DFT results

formula & symmetry & case & theory & remark & result \\
\hline
Ca8Mg2Rh & C2/m & (001) surface, 13.4 Å film & r2SCAN-L & - & work function Φ 2.90 eV \\
EuRhAl4Si2 & P4/mmm & neutral Rh vacancy, 32-atom cell, from the pure elements & HSE06 & doubtful: it includes the strain energy of another functional's geometry & ΔE$_f$ 4.74 eV \\